{"formula": "regular C-C bond with added H and OH near the interface of SiO2 on the polar faces of 4H-SiC (model 4)", "case": "distance from interface 1 1.1 Å, within 4H-SiC, (0001) Si-face in contact with SiO2", "xc": "HSE06 hybrid DFT", "remark": "one site in one model; the defect moves or rebonds away from this site; its depth differs with its charge", "net spin moment (charge state -2) [μB]": 0.00}